Calculations on NiPt2Ru3 (P4/mmm) ((100) in-plane biaxial strain of -0.75%) with MACE-MPA-0 (machine-learned potential) yield a wavenumber of the lowest-lying optical phonon at the Brillouin zone centre (negative if imaginary) of 86.96 cm^-1.

Calculations on TiGe (Imm2) (on the lattice of SnGe) with PBEsol yield a wavenumber of the lowest-lying optical phonon at the Brillouin zone centre (negative if imaginary) of -60.19 cm^-1.

Calculations on AuNi4 (R-3m) (at a pressure of 2 GPa) with PBEsol yield a wavenumber of the lowest-lying optical phonon at the Brillouin zone centre (negative if imaginary) of 59.51 cm^-1.

With PBEsol, we obtain for Cs4Br2IClF4 (Amm2) a wavenumber of the lowest-lying optical phonon at the Brillouin zone centre (negative if imaginary) of 31.63 cm^-1, a mean clamped-ion dielectric constant of 2.943 and a zero-frequency electronic refractive index (directional average) of 1.715.

Calculations on AlGa2Sb3 (P31m) with r²SCAN yield a wavenumber of the lowest-lying optical phonon at the Brillouin zone centre (negative if imaginary) of 45.18 cm^-1, a κl,avg (300 K) of 35.02 W/(m K) and a lattice thermal conductivity perpendicular to the c axis at 300 K of 34.80 W/(m K).

With HSE06, we obtain for WAg3O3F3 (R3) a wavenumber of the lowest-lying optical phonon at the Brillouin zone centre (negative if imaginary) of 30.39 cm^-1.

Calculations on CuRu4Ta3 (Pmmm) with HSE06 yield a wavenumber of the lowest-lying optical phonon at the Brillouin zone centre (negative if imaginary) of 84.50 cm^-1.

Calculations on Na2GeN2 (I4/mmm) (+1.5% biaxial strain in the (100) plane) with PBEsol yield a wavenumber of the lowest-lying optical phonon at the Brillouin zone centre (negative if imaginary) of 96.83 cm^-1.